[HSE06] quartz (silica) (#154), B_Si-Cu_i pair (remark: the host may rearrange around B_Si–Cu_i(-2)): transition level ε(-2/0) measured from the VBM = 6.62 eV, transition level ε(-2/0) measured down from the CBM = 1.17 eV
[HSE06] Sc4Ba3O9 (#166), point defect Vac_Ba, site 6c at 0 0 0.42 (remark: further charges may be stable): transition level ε(0/+2) measured from the VBM = 0.42 eV, transition level ε(0/+2) measured down from the CBM = 4.53 eV, transition level ε(-2/0) measured from the VBM = 0.75 eV, transition level ε(-2/0) measured down from the CBM = 4.21 eV
[HSE06] baddeleyite-type hafnium oxide, Ti_Hf-N_i pair (remark: Ti_Hf–N_i(-3) can rearrange into a lower defect; Ti_Hf–N_i can rearrange into a lower defect): transition level ε(-3/-1) measured from the VBM = 3.59 eV, transition level ε(-3/-1) measured down from the CBM = 2.09 eV
[r²SCAN with HSE06 band edges] Ag2MgSnS4 (I-4), Li on Mg's site: transition level ε(-1/0) measured from the VBM = 0.10 eV, transition level ε(-1/0) measured down from the CBM = 1.82 eV
[r²SCAN+rVV10 with HSE06 band edges] Ba6Te3SeS2 (#12), point defect Vac_Ba, site 8j at 0.25 0.33 0.73: transition level ε(-1/+2) measured from the VBM = 0.55 eV, transition level ε(-1/+2) measured down from the CBM = 1.80 eV, transition level ε(-2/-1) measured from the VBM = 0.88 eV, transition level ε(-2/-1) measured down from the CBM = 1.47 eV
[r²SCAN with HSE06 band edges] Ga6Ba2O11 (#58), point defect C_O, site 8h at 0.14 0.95 0.16 (remark: further charges may be stable): transition level ε(+2/+4) measured from the VBM = 1.90 eV, transition level ε(+2/+4) measured down from the CBM = 2.64 eV, transition level ε(0/+2) measured from the VBM = 2.26 eV, transition level ε(0/+2) measured down from the CBM = 2.27 eV, transition level ε(-1/0) measured from the VBM = 2.74 eV, transition level ε(-1/0) measured down from the CBM = 1.80 eV
[HSE06] GaMg2SbN4 (#31), point defect H_i: transition level ε(0/+1) measured from the VBM = 2.61 eV, transition level ε(0/+1) measured down from the CBM = 0.03 eV
[r²SCAN+rVV10 with HSE06 band edges] AgInP2Se6 (P-31c), Br on Se's site: transition level ε(0/+1) measured from the VBM = 0.88 eV, transition level ε(0/+1) measured down from the CBM = 0.57 eV, transition level ε(-1/0) measured from the VBM = 0.98 eV, transition level ε(-1/0) measured down from the CBM = 0.46 eV
[HSE06] aluminum nitride, Be_Al-Vac_Al pair (remark: Be_Al–v_Al(+1) can rearrange into a lower defect; the host may rearrange around Be_Al–v_Al(+1); Be_Al–v_Al can rearrange into a lower defect): transition level ε(0/+1) measured from the VBM = 1.49 eV, transition level ε(0/+1) measured down from the CBM = 4.11 eV
[r²SCAN with HSE06 band edges] Sr7HfB6O18 (#148), point defect Be_B: transition level ε(0/+1) measured from the VBM = 0.64 eV, transition level ε(0/+1) measured down from the CBM = 5.49 eV, transition level ε(-1/0) measured from the VBM = 1.49 eV, transition level ε(-1/0) measured down from the CBM = 4.64 eV
[r²SCAN with HSE06 band edges] scheelite-type zirconium germanate, point defect Ho_Zr (remark: further charges may be stable; 4f levels left out): transition level ε(-1/0) measured from the VBM = 0.89 eV, transition level ε(-1/0) measured down from the CBM = 4.88 eV
[r²SCAN with HSE06 band edges] octalithium plumbate (#148), point defect O_i: transition level ε(+1/+2) measured from the VBM = 0.45 eV, transition level ε(+1/+2) measured down from the CBM = 3.63 eV, transition level ε(0/+1) measured from the VBM = 1.05 eV, transition level ε(0/+1) measured down from the CBM = 3.03 eV, transition level ε(-2/0) measured from the VBM = 3.21 eV, transition level ε(-2/0) measured down from the CBM = 0.87 eV
[r²SCAN+rVV10 with HSE06 band edges] C8H4F3N (#14), point defect O_F, site 4e at 0.44 0.51 0.36: transition level ε(0/+1) measured from the VBM = 0.20 eV, transition level ε(0/+1) measured down from the CBM = 4.57 eV, transition level ε(-1/0) measured from the VBM = 1.85 eV, transition level ε(-1/0) measured down from the CBM = 2.92 eV
[HSE06] La2SrS2F4 (#139), point defect H_i: transition level ε(-1/+1) measured from the VBM = 2.03 eV, transition level ε(-1/+1) measured down from the CBM = 0.72 eV
[HSE06] Ca2BiGaO6 (P21/c), Ca vacancy: transition level ε(+2/+4) measured from the VBM = 0.41 eV, transition level ε(+2/+4) measured down from the CBM = 2.34 eV, transition level ε(-2/+2) measured from the VBM = 1.57 eV, transition level ε(-2/+2) measured down from the CBM = 1.17 eV
[HSE06] K3ErSi3O10H2 (#62), point defect Vac_O, site 8d at 0.13 0.02 0.91 (remark: further charges may be stable; 4f levels left out): transition level ε(0/+2) measured from the VBM = 3.07 eV, transition level ε(0/+2) measured down from the CBM = 3.47 eV